HLE17 predicts that Mg3CdS4 (P-43m) (-0.75% uniaxial strain along [001]) has a computed smallest direct gap of 3.743 eV.

DFT-r2SCAN gives TlNaCdO2 (C2/m) a conduction-band effective mass of 0.33 m_0.

r2SCAN+SOC gives InGa₂P₂Sb (Cm, #8) a computed VBM–CBM gap of 0.76 eV.

DFT-r2SCAN gives SnZnSe₂ (Pmmn, #59) a reflectivity at 589 nm of 45.60 %, a refractive index n (λ = 589 nm) of 4.047, a refractive index n (λ = 193 nm) of 1.797 and an extinction coefficient at 193 nm of 1.804.

Stillinger-Weber (force field) gives CdZn3Hg2S5Se (Cm) (+2.4% biaxial strain in the (001) plane) a V/N of 23.4 A^3/atom.

DFT-PBEsol gives KLiPtF₆ (P312, #149) a C33 of 39.67 GPa, a C44 of 14.58 GPa, a ν (Hill average) of 0.305, an isotropic aggregate VP of 3.237 km s⁻¹, a transverse sound velocity vt of the polycrystalline aggregate of 1.714 km s⁻¹ and a Debye temperature from elastic constants of 229.0 K.

DFT-HSE06 predicts that Y₂CuGa (Fm3̄m, #225) has a V/N of 22.3 A^3/atom.

DFT (LDA) gives Li₆H₅F (C2/m, #12) a formation energy per atom of -0.95 eV atom⁻¹.